Calculated properties

We ran HSE06 on r2SCAN geometries on an O atom (bonded to 2 Ga and 1 Zn; 2.69 Å from the defect) at an O vacancy holding one H (charge -1; as H on metal; the missing O was bonded to 1 In, 1 Ga and 1 Zn; nearest metals Ga at 1.6 Å, In at 1.9 Å, Zn at 1.9 Å, Ga at 3.2 Å and In at 3.5 Å) in amorphous InGaZnO4 (cooled at 3 K/ps) (remark: such values missed their lab check; a learned potential made the glass; metals trap two of the electrons, and in HSE06 such forms are almost never as stable as charge +1; includes a lasting rearrangement of the glass) and found that its ¹⁷O quadrupole coupling constant (C_Q) is 6.00 MHz.

We ran rev-vdW-DF2 on CH3CHCH adsorbed on silicon-terminated CoSi2(111) after deposition of 16.1 at./nm² of silicon (supercell area of 1.12 nm²) and found that its minimum adsorbate–surface C–Si distance is 1.86 angstrom, its intramolecular C–H bond length of the adsorbed species is 1.10 angstrom and its d_max(C-C) within the adsorbate is 1.49 angstrom.

When a Bi_Te center in trigonal tellurium is calculated with DD-RSH-CAM + a hydrogenic model with r2SCAN's band mass (remark: an unsure finite-size correction; spin-orbit coupling matters here, and is left out; this method missed its lab check), the acceptor ionization energy (0/1-) is 0.00 eV and the acceptor level (0/1-) below Ec is 0.41 eV.

When a Cl atom (bonded to 2 Ga of the surface) of reacted BCl3 (split into BCl2 (on Ga and O) and Cl (on Ga)) on bare β-Ga2O3(010) (coverage 0.73 per nm²) is calculated with r2SCAN on r2SCAN+rVV10 geometries (remark: the surface is metastable, as it has a lower form; other products may be lower), the Bader effective charge of chlorine in the ground state is -0.54 e, the final-state partial charge on Cl from Bader analysis, including the charge of the core hole is 0.10 e and the gain in QTAIM electron population of the adsorbate due to the core hole (exaggerates the charge transfer) is 0.34.

We ran rev-vdW-DF2 on an ordered monolayer of the carboxylic acid C8H8O2 (R-COOH → RCOO* + H*, R = benzyl, H* on a surface anion) on clean wurtzite ZnO(10-10) (packing density 2.98 molecules/nm², 1 per supercell) (remark: this kind of calculation missed its lab check) and found that its height of the monolayer's topmost atom above that of the uncoated surface, excluding hydrogen atoms is 6.1 angstrom.

When SiH2I/NbSi2(10-12) (Si termination, CH3 precoverage 7.8 nm⁻²) (supercell area of 1.53 nm²) is calculated with RPBE//rev-vdW-DF2 (remark: the same calculation in rev-vdW-DF2 missed its lab check on clean surfaces; the surface itself rearranges; an adsorbed state may be short-lived; a bond is so stretched that an adsorbate may be little more than its pieces; may include a further rebuilding of the surface; the clean surface was searched harder than the layer), the adsorption energy penalty vs. the clean surface (positive = weaker binding) is 1.25 eV.

When the band of the symmetric Si-C stretch of CH3 bonded to Si (the higher in wavenumber of 2 such; one mode per cell) at the reacting site after the step N-H* + SiMe3(NMe2) → N-SiMe3* + HNMe2 on AlN(10-10) with NH2 and H coadsorbed one per site on all first-layer Al and N atoms respectively (0.9 nm² surface cell) is calculated with GGA-PBEsol (remark: the product may have lower forms), the mean length of the bonds involved in the stretch is 1.884 angstrom.

When a surface Ir atom (bonded to 9 Ir, and to F of the adsorbate; 1.2 Å below the adsorbate-free surface's top heavy atom; one of 2 alike) beside intact adsorbed TaF5 on 0.25 ML O(fcc)/Ir(111)-(2×2) (0.98 nm⁻² coverage) is calculated with r2SCAN on r2SCAN+rVV10 geometries (remark: a bond of the surface opens), the Bader effective charge of iridium in the ground state is 0.21 e, the final-state partial charge on Ir from Bader analysis, including the charge of the core hole is 0.04 e and the CLS_max − CLS_min for Ir 4f7/2 over like atoms (initial state) is 0.23 eV.

When an O atom (bonded to 2 Ga and 2 Zn; 3.79 Å from the defect) at an O vacancy holding two H (charge +2; as one H on metal and a hydroxyl; the missing O was bonded to 3 Ga and 1 Zn; nearest metals Ga at 1.8 Å, Ga at 2.0 Å, Ga at 2.4 Å, Zn at 2.7 Å and Ga at 3.5 Å) in amorphous In-Ga-Zn-O (In:Ga:Zn = 1:4:1) is calculated with LAK on r2SCAN geometries (remark: such values missed their lab check; a learned potential made the glass), the ¹⁷O quadrupole coupling constant (C_Q) is -2.22 MHz.

We ran r2SCAN+rVV10 on a 5-atom Au cluster on TiN(111), with a full layer of F in the places of the next N (lowest form found, unreacted with the surface) (remark: this method missed its lab check; the intact adatom is only metastable; a larger cell may hold a lower, longer shape; an idealized termination) and found that its island binding energy per atom with respect to well-separated adatoms (> 0 if bound) is 1.57 eV.

When cleavage of SiH3N(CH3)2* into SiH2N(CH3)2* + H* on a NiSi2(111) slab terminated by Si and pre-covered by 7.8 CO per nm² (supercell area of 1.15 nm²) is calculated with RPBE//rev-vdW-DF2 (remark: the layer has a lower arrangement that the search missed; the layer is metastable; it binds differently on the clean surface), the change in transition-state energy from the clean surface, with both energies relative to the gas is 1.11 eV.

We ran r2SCAN molecular dynamics on one impact of a neutral 25 eV Xe atom on chlorine-terminated silicon (100) in the 2×1 reconstruction (one Cl at each end of every dimer) (impinging normally, impact parameters 1.91 Å (Si, 1.2 Å below the top) and 0.14 Å (Si, 2.5 Å below the top), slab 0 K, depth below the host's uppermost atom, negative if above) (remark: one trajectory, not a mean) and found that its ΔPE at 67.8 fs is 1.79 eV, its ΔPE at 79.7 fs is 3.41 eV, its ΔPE at 95.3 fs is 9.37 eV, its ΔPE at 134.3 fs is 13.12 eV, its ΔPE at 282.7 fs is 17.12 eV and its ΔPE at 408.7 fs is 15.50 eV.

We ran r2SCAN+rVV10 on the W(110)/w-Al0.67Sc0.33N(0001)/W(110) capacitor in short circuit (10 cation planes thick, ordered alloy with zigzag chains of the rarer cation, bcc W strained to fit the film, abrupt single-domain model, planes counted from the interface that the polarization points away from) (remark: not checked against measurements) and found that its polar cation–anion offset (out of plane, cation plane no. 7) is 0.52 angstrom, its polar cation–anion offset (out of plane, cation plane no. 8) is 0.52 angstrom, its polar cation–anion offset (out of plane, cation plane no. 9) is 0.51 angstrom and its polar cation–anion offset (out of plane, cation plane no. 10) is 0.55 angstrom.

When an interstitial rhodium impurity in amorphous hydrogenated silicon-rich nitride (SiN:H, 13% H) (q = +1 e, Fermi level in mid-gap, arithmetic mean over the global-minimum sites of the cells) is calculated with DD-PBE0 on r2SCAN geometries (remark: not checked against measurements; the glass is a bond-switching model; the glass settled further in some cells), the incorporation energy relative to an isolated Rh atom is -3.79 eV.

We ran HSE06 on r2SCAN geometries on a Zn atom (bonded to 4 O at 1.99 to 2.10 Å) in amorphous In-Ga-Zn-O (In:Ga:Zn = 2:1:3) (pristine, quenched model 6) (remark: such values missed their lab check; a learned potential made the glass) and found that its C_Q(⁶⁷Zn) is -22.1 MHz.

We ran HSE06 hybrid DFT on Ga substituting for As near the interface of HfO2 on GaAs(110) (1.1 Å into the GaAs from interface 1, the upper (110) face of GaAs against HfO2, site bonded to 3 Ga + 1 Hf) (remark: one site in one model; one charge is only metastable; this method missed its lab check; includes rebonding) and found that its trap energy ET − Ev in GaAs band-edge reference, vertical transition +2 → +1 is 0.46 eV, its lattice relaxation energy following the vertical +2 → +1 transition is 0.75 eV and its offset ΔQ of the potential energy minima in the configuration coordinate diagram, +2/+1 is 5.8 amu^½ Å.

When the gas-phase ligand exchange YCl3 + SiH2Cl2 → YHCl2 + SiHCl3 is calculated with transition-state theory with Eckart tunneling on PW6B95-D3(BJ)//ωB97X-D3(BJ) (remark: not checked against measurements; in ωB97M-V at 300 °C it's limited by the products' separation, so only an upper bound), the log10(k∞/cm³ molecule⁻¹ s⁻¹) at 100 °C is -28.7, the log10(k∞/cm³ molecule⁻¹ s⁻¹) at 200 °C is -24.4, the log10(k∞/cm³ molecule⁻¹ s⁻¹) at 300 °C is -21.6 and the log10(k∞/cm³ molecule⁻¹ s⁻¹) at 400 °C is -19.6.

We ran DD-PBE0 on HSE06 geometries on the Mg_Si–Cu_i complex in quartz (silicon(IV) oxide) in P3221 (charge +2, spin 3/2, about C1 symmetry, nucleus: Mg with 4 O at 1.91 to 1.95 Å, part of the defect, 1.95 Å from the atom with the most spin) (remark: the isotropic part lacks core polarization) and found that its ²⁵Mg Fermi contact term a_iso is 2.84 MHz and its ²⁵Mg axial hyperfine parameter b (A∥ = a + 2b) is 0.06 MHz.

When the reaction N2H4* → NH2NH* + H* on Mo(110) precovered with 5.3 Cl per nm² (1.12 nm² cell) is calculated with rev-vdW-DF2 (remark: not checked against measurements; the layer rearranges into a higher form than its reference, and a lower one may exist), the surface reaction energy ΔE, each adsorbate in its own cell is -0.91 eV.

We ran r2SCAN meta-GGA on a Ta atom (bonded to 1 O at 2.02 Å and 5 N at 2.06 to 2.22 Å; bonded to the added O; 2.3 Å into the electrode from the electrode's outer plane) at interstitial O (3.4 Å into the electrode from the electrode's outer plane) in a stack of TaN(001)/m-HfO2(001)/TaN(001) stack (remark: one small model of the interface; the stack has a lower, rebuilt form; includes a wider rearrangement of the stack) and found that its Bader atomic charge QB(Ta) in the electronic ground state is 2.27 e.

When gaseous Co(tBu-dad)2 (name: bis(1,4-di-tert-butyl-1,4-diazabutadiene)cobalt) is calculated with PBE0-D3(BJ)//ωB97X-D3(BJ) (remark: the quartet is spin-contaminated, so the true gap may differ much), the relative electronic energy of the quartet state (doublet = 0) is 0.29 eV.

We ran PBEsol on HSE06 geometries on an As dangling bond (backed by one As, one Ga and one In) with O in place of the As (charge -2; 1.6 Å into the In0.5Ga0.5As from the interface; nearest its centre are O at 0.0 Å, Ga at 1.8 Å and In at 2.0 Å) in a stack of As-terminated In0.5Ga0.5As(001) capped with Al2O3 (remark: atoms' shifts narrowly missed their lab check; one small model of the interface; the alloy is an ordered stand-in; includes a wider rearrangement of the stack) and found that its defect-induced initial-state As 3d core-level shift for one atom 3.8 Å from the defect center is -0.46 eV, its defect-induced initial-state As 3d core-level shift for one atom 4.0 Å from the defect center is -0.30 eV, its defect-induced initial-state Al 2p core-level shift for one atom 4.1 Å from the defect center is -0.35 eV, its defect-induced initial-state As 3d core-level shift for one atom 4.2 Å from the defect center is -1.02 eV, its defect-induced initial-state As 3d core-level shift for one atom 4.3 Å from the defect center is -0.43 eV and its defect-induced initial-state In 3d core-level shift for one atom 4.3 Å from the defect center is -0.38 eV.

When Fe on Ga's site next to P on N's site in wurtzite GaN in P63mc (in its lowest form at each charge) is calculated with HSE06 hybrid DFT (remark: not checked against measurements), the acceptor ionization energy (0/1-) is 2.61 eV, the pressure coefficient of the energy separation from the VBM up to the (0/-1) level is 8 meV/GPa and the rate of change with pressure of EC − ET for the (0/-1) level is 30 meV/GPa.

We ran transition-state theory with Eckart tunneling on PW6B95-D3(BJ)//ωB97X-D3(BJ) on the reaction SiH2I2(g) + SiH2Cl2(g) → SiHCl2SiHI2(g) + H2(g) (remark: not checked against measurements) and found that its log10(k∞/cm³ molecule⁻¹ s⁻¹) at 100 °C is -49.2, its log10(k∞/cm³ molecule⁻¹ s⁻¹) at 200 °C is -42.0, its log10(k∞/cm³ molecule⁻¹ s⁻¹) at 300 °C is -37.2 and its log10(k∞/cm³ molecule⁻¹ s⁻¹) at 400 °C is -33.8.